{"compound": "TaLuO4", "space_group": "Cmcm", "method": "r2SCAN", "remark": "doubtful", "hole mass (harmonic mean over directions) [m_e]": 2.336}
{"compound": "WZn3N4", "space_group": "I-42m", "method": "r²SCAN+D3(BJ)+SOC", "remark": "doubtful", "hole mass (harmonic mean over directions) [m_e]": 0.832}
{"compound": "CuLi2PS4", "space_group": "I-4", "method": "SCAN+rVV10", "hole mass (harmonic mean over directions) [m_e]": 1.336}
{"compound": "RhClIBr", "space_group": "C2", "method": "r²SCAN+D3(BJ)-ATM", "hole mass (harmonic mean over directions) [m_e]": 2.558, "highest zone-centre vibration of the computed cell [cm⁻¹]": 290.3, "energy of mixing from RhClI2 and RhClBr2 in the C2/m structure [meV/atom]": 5.850}
{"compound": "SrLaS2F", "space_group": "P4/nmm", "method": "r2SCAN", "remark": "doubtful", "hole mass (harmonic mean over directions) [m_e]": 1.493}
{"compound": "AlAgSO5", "space_group": "C2/c", "method": "r²SCAN+D3(BJ)-ATM", "hole mass (harmonic mean over directions) [m_e]": 4.009}
{"compound": "VCuAuAgTe4", "space_group": "P222", "method": "HISS", "remark": "doubtful", "hole mass (harmonic mean over directions) [m_e]": 0.437}
{"compound": "BaSrSbF", "space_group": "P4/nmm", "method": "r²SCAN+D4", "hole mass (harmonic mean over directions) [m_e]": 0.809}
{"compound": "ScYRb2S4", "space_group": "P2/m", "method": "r2SCAN", "hole mass (harmonic mean over directions) [m_e]": 0.564, "highest zone-centre vibration of the computed cell [cm⁻¹]": 298.2}
{"compound": "Bi2In3Y3O14", "space_group": "C2", "method": "PBEsol", "remark": "doubtful", "hole mass (harmonic mean over directions) [m_e]": 1.913}
{"compound": "Ba3As6N8O6", "space_group": "P-3", "method": "PBEsol", "hole mass (harmonic mean over directions) [m_e]": 2.219, "shear modulus (Hill average) [GPa]": 34.93, "Young's modulus (Hill average) [GPa]": 89.79, "elastic constant C11 [GPa]": 141.3, "elastic constant C12 [GPa]": 53.12, "elastic constant C13 [GPa]": 36.67}
{"compound": "ordered Al0.5Ga0.5As0.25Sb0.75", "space_group": "Pmm2", "method": "TPSS", "hole mass (harmonic mean over directions) [m_e]": 0.108, "energy of mixing from Ga4AsSb3 and Al4AsSb3 in the Pmm2 structure [meV/atom]": 4.486}
{"compound": "ZnAuCsTe2", "space_group": "Cmme", "method": "vdW-DF-cx", "hole mass (harmonic mean over directions) [m_e]": 0.507}
{"compound": "PbCs2Se2O8", "space_group": "R-3m", "method": "PBEsol", "hole mass (harmonic mean over directions) [m_e]": 2.728, "shear modulus (Hill average) [GPa]": 13.71, "Young's modulus (Hill average) [GPa]": 36.11, "elastic constant C11 [GPa]": 54.38, "elastic constant C12 [GPa]": 32.05}
{"compound": "TiGe2O6", "space_group": "P-31m", "method": "TM", "hole mass (harmonic mean over directions) [m_e]": 1.009}
{"compound": "PbMnBr2I2", "space_group": "C2/m", "method": "PBEsol+SOC", "hole mass (harmonic mean over directions) [m_e]": 0.609, "largest spin moment on one atom [μB]": 4.371, "largest orbital moment on one atom, in size [μB]": 0.019}